DFT results

When zinc blende AlN (stress-free) is calculated with DFT (LDA) (remark: not checked against measurements), the energy relative to the wurtzite phase is 45.1 meV per formula unit. We ran DFT (r2SCAN) on an O atom (bonded to 2 Ga and 1 Zn; to 1 In and 2 Ga without the defect; 3.13 Å from the defect) at an O vacancy holding one H (charge -1; as H on metal; the missing O was bonded to 2 In and 1 Ga; nearest metals Ga at 1.8 Å, In at 2.2 Å, In at 2.2 Å, Ga at 3.4 Å and In at 3.5 Å) in a-In–Ga–Zn–O with cation ratio In:Ga:Zn = 2:3:1 (remark: not checked against measurements; a learned potential made the glass; it may ionize in a larger cell; metals trap two of the electrons, and in HSE06 such forms are almost never as stable as charge +1; includes a lasting rearrangement of the glass; without the cell's charged background, about 0.2 eV higher per unit of positive charge; with the core hole its sign may differ) and found that its initial-state chemical shift of the O 1s binding energy from its mean in the defect-free film is -0.55 eV and its O 1s BE shift (initial state only, same atom, defective minus pristine) is -0.29 eV. When Al(CH₃)Br on Mo(321) is calculated with rev-vdW-DF2 (remark: this method missed its lab check; some starts fell apart, so it may be short-lived), the formation energy relative to Al(s), HBr(g), CH₄(g) and H₂(g) is -2.87 eV. We ran ωB97M-V/SMD//B3LYP-D4 on F⁻ attack on a SiH₂(OH)-Ge(SiH₃)₃ cluster representing SiGe with Si–Ge bond rupture in aqueous medium (3 further explicit waters, etchant at 1 mol/L, associative path) (remark: this method missed its lab check; the change with temperature is unreliable; ωB97M-V's barriers for Ge and SiGe are far above those from measured etch rates) and found that its maximum Gibbs energy rise from the reactants or any minimum to a later transition state at 80 °C is 54.9 kJ mol⁻¹ and its log10(k_Eyring/s⁻¹) per bond at 80 °C with 1 mol/L etchant is 4.7. When the reaction Al(CH3CH(CH2)CH3)3* → Al(CH3CH(CH2)CH3)2* + CH3CH(CH2)CH3* on Al/Ni-terminated NiAl(110) precovered with 1.8 (Cp) per nm² (1.64 nm² cell) is calculated with rev-vdW-DF2 (remark: the saddle has no imaginary mode on a rigid slab; getting through the layer probably has a higher barrier), the Al–C distance in the transition state, breaking bond is 2.87 Å, the q_Bader(ads) at the TS is 0.13 e and the ZPE correction to the forward barrier is -0.02 eV. When an In atom (neighbours O at 2.11, 2.12, 2.15, 2.22, 2.24 and 2.42 Å; nearest metal Zn at 2.93 Å; 4.68 Å from the defect) at an O vacancy (charge +1; the missing O was bonded to 1 Ga and 3 Zn; nearest metals Ga at 1.9 Å, Zn at 2.1 Å, Zn at 2.8 Å, Zn at 3.1 Å and Ga at 3.3 Å) in a-InGaZnO₄ obtained at a quenching rate of 3 K ps⁻¹ is calculated with LAK on r²SCAN geometries (remark: a learned potential made the glass; it may ionize in a larger cell; this form is never the stable one in HSE06), the s contribution to the local spin moment in the PAW sphere is 0.002 electrons, the p component of the local spin magnetization in the PAW sphere is 0.001 electrons and the d component of the site-projected spin magnetisation (PAW sphere) is 0.000 electrons. We ran DFT (PBEsol) on monoclinic (P21/c) Hf0.5Zr0.5O2 with La on 12.5% of the cation sites, Ce on 6.25% of the cation sites and compensating vacancies on 3.12% of the O sites (stress-free, one quasi-random Hf13Zr13La4Ce2O62 cell) (remark: not checked against measurements) and found that its minimum pseudocubic lattice parameter is 5.215 Å, its intermediate-length cell edge in the pseudocubic setting is 5.262 Å and its longest edge of the pseudocubic cell is 5.347 Å. We ran r²SCAN-D4//ωB97X-D3(BJ) on the protolytic elimination of HCl from SiCl(CH₃)₃ + HCOOH to form Si(CH₃)₃(OCHO) in the gas phase and found that its enthalpy of reaction at 298 K is 6.6 kJ mol⁻¹. We ran r²SCAN+rVV10 on the reaction P-O + HF → P-F + H-O of one molecule with one P-O bond in B/P co-doped amorphous silica (3 B and 2 P per 14 Si, Si₂₈B₆P₄O₇₅ supercell) (at one 1.56 Å bond picked as typical, with the attacked P bonded to 4 O, and the leaving O to 1 P and 1 Si at an angle of 151° to the bond) (remark: the glass is a bond-switching model) and found that its ΔZPE of the pre-reaction complex (vs. free molecule + bare glass) is 0.07 eV and its change in zero-point energy on reaction (from the free molecule and the empty glass) is 0.11 eV. We ran RPBE//rev-vdW-DF2 on BOC(CH₃)(CHC(CH₃)(O))_ad → acac_ad + B_ad on copper (111) (acac: acetylacetonate) and found that its intrinsic activation energy of the surface step, from the adsorbed reactant is 2.28 eV. We ran DFT (PBEsol) on randomly placed interstitial O atoms in CoAl (Pm-3m) (2.8 per 100 lattice sites) (remark: the interstitials may not be on their most stable site) and found that its root-mean-square displacement of atoms from their ideal lattice positions is 0.11 Å, its largest principal strain against the perfect crystal at equal volume (in any cell, uncertain by up to 2 points) is 0.7 %, its average number of Al neighbors per interstitial atom is 3.6 and its average number of Co neighbors per interstitial atom is 2. We ran HSE06 on r²SCAN geometries on an O atom (bonded to 3 In at 2.09 to 2.14 Å) in amorphous In-Zn mixed oxide with a molar In-to-Zn ratio of 2:1 (defect-free, quenched sample 2) (remark: such values missed their lab check; a learned potential made the glass) and found that its electric quadrupole coupling constant C_Q of the O-17 nucleus is 5.90 MHz. We ran DFT (r2SCAN) on heavily doped InGaZnO₄ (R3m) in which 3.1×10²¹ titanium atoms per cm³ replace 25% of the indium atoms (crystal with Ga and Zn in separate layers, periodic array of neutral dopants, at the undoped r2SCAN lattice, no spin-orbit coupling) (remark: not checked against measurements; dopant states pin the Fermi level, so the carrier count is an estimate) and found that its Fermi level position above the conduction band edge of the undoped host in the rigid-band approximation (RBA) at the same electron count is 0.814 eV and its N(EF) of the undoped host with rigid bands filled to the same electron concentration is 1.2e+21 per eV per cm³. We ran detailed balance with unit sticking on optB88-vdW//rev-vdW-DF2 on Si(CH3)3(N(C(CH3)(NCH3))(CH3)) adsorbed on Co(0001) (remark: the same calculation in rev-vdW-DF2 missed its lab check on binding energies) and found that its common logarithm of the desorption rate coefficient k_des in s⁻¹ at 200 °C is 6.2, its common logarithm of the desorption rate coefficient k_des in s⁻¹ at 300 °C is 8.8 and its common logarithm of the desorption rate coefficient k_des in s⁻¹ at 400 °C is 10.6. We ran r²SCAN+rVV10 on a free-standing (111) film of 5 cation layers cut from polar orthorhombic (Pca21) HfO2 (polar axis c, with 1 × (NH2⁻ added on the positive face and H⁺ added on the negative face) per 45 Å² cell) (remark: not checked against measurements) and found that its average bond length of 2-fold coordinated O at the negative polar surface is 2.00 Å, its average net Bader charge of O with 2 cation neighbors at the P− surface is -1.28 e, its average bond length of 3-fold coordinated O at the negative polar surface is 2.14 Å, its average net Bader charge of O with 3 cation neighbors at the P− surface is -1.33 e, its average bond length of 4-fold coordinated O at the negative polar surface is 2.17 Å and its average net Bader charge of O with 4 cation neighbors at the P− surface is -1.33 e. When the Ruddlesden-Popper form of Sr₂SnO₄ (stress-free) is calculated with DFT (LDA) (remark: not checked against measurements), the energy relative to 1 perovskite SrSnO3 + 1 rock-salt SrO is -92.9 meV per formula unit.